* GaAlAs2 (space group Pmm2, #25): r²SCAN shear modulus (VRH average) 46.12 GPa, Hill-averaged Young's modulus 114.7 GPa, Hill-averaged Poisson ratio 0.244, empirically estimated Vickers hardness 6.964 GPa, speed of sound (longitudinal, polycrystalline) 5.506 km s⁻¹
* CdMn2TiO6 (space group R3, #146): PBEsol+U (remark: doubtful) hole effective mass mh* harmonically averaged over directions 1.312 m0
* W3V (space group Cmmm, #65): GGA-PBEsol shear sound speed (polycrystalline) 2.780 km s⁻¹, Debye temperature ΘD from the average sound velocity 374.8 K
* MoAsP (space group Pmn21): PET-OMAD-S (machine-learned potential) V/N 17.1 Å³/atom
* C3ClN (space group P21/m): RS-DDH calculated bandgap 6.68 eV
* W4Al3 (space group I4/mmm, #139): rSCAN density of states N(E) averaged over approximately EF ± 0.2 eV 0.431 states/eV per atom
* CsNa2Bi (space group R-3m, #166): PET-MAD-S 1.6 (machine-learned potential) V/N 39.4 Å³/atom
* LiAlSe2 (space group P-3m1): GGA-PBEsol V/N 18.3 Å³/atom
* Au2HgGeTeSSe2 (space group P1): HSE calculated minimum direct energy gap 1.159 eV
* Ca2HgCuP2 (space group P-6m2): r²SCAN density 5.396 g/cm³, mean nearest-neighbour distance 2.626 Å, unit-cell parameter a 4.163 Å, lattice parameter c 8.329 Å, mean bond length between the Hg site and its 3 nearest neighbours 2.404 Å
* Nb4Cr (space group R-3m, #166): HSE density of states N(E) averaged over approximately EF ± 0.2 eV 0.651 states/eV per atom, shear modulus (VRH average) 50.69 GPa, Hill-averaged Young's modulus 139.8 GPa, elastic modulus C11 254.6 GPa, elastic modulus C12 161.7 GPa, elastic modulus C13 167.1 GPa
* Mg3BN3 (space group P4/mmm): PET-OMat-S (machine-learned potential) (remark: without LO-TO splitting) highest phonon wavenumber at q = 0 (without LO–TO splitting) 1721 cm^-1
* Cd2HgZnS4 (space group P3m1, #156): DFT-LDA hole effective mass mh* harmonically averaged over directions 0.220 m0
* PbSb2SnO6 (space group R3, #146): B1WC calculated bandgap 3.13 eV
* Li2BeSnSe4 (space group I-4, #82): WC (remark: doubtful: it includes the strain energy of another functional's geometry) enthalpy of formation -0.82 eV per atom
* FeGeN2 (space group P6_3/mmc, #194): r²SCAN net spin moment 0.53 μB/atom
* Ag5Sn (space group R32): PET-MAD-S 1.6 (machine-learned potential) V/N 18.3 Å³/atom
* In3Ga2P2Sb3 (space group C2), +1.6% biaxial strain in the (010) plane: evGW@r2SCAN calculated bandgap 0.73 eV
* V4InC2As (space group P-6m2, #187): WC V/N 12.4 Å³/atom
* LaTi2CoPd (space group I4mm, #107): GGA-PBEsol enthalpy of formation -0.36 eV per atom
* CH4 (space group C2/c), at 4 GPa: r2SCAN+D3(BJ) V/N 6.3 Å³/atom
* AlGeS (space group R-3m, #166): DFT-LDA enthalpy of formation -0.61 eV per atom
* Ru2NiAl3 (space group P-3m1, #164), at p = 5 GPa: WC density of states N(E) averaged over approximately EF ± 0.2 eV 0.231 states/eV per atom
* Rb2K2HgP2 (space group R-3m, #166): PET-MAD-S 1.6+D3(BJ) (machine-learned potential) lowest zone-center optical phonon frequency (negative if imaginary) 37.90 cm^-1, lattice thermal conductivity at 300 K, averaged over x, y and z 1.054 W/m·K, κL (⊥ c, 300 K) 1.059 W/m·K, lattice thermal conductivity in the c direction at 300 K 1.044 W/m·K, mean phonon thermal conductivity κph at 300 K, excluding phonon-isotope scattering 1.056 W/m·K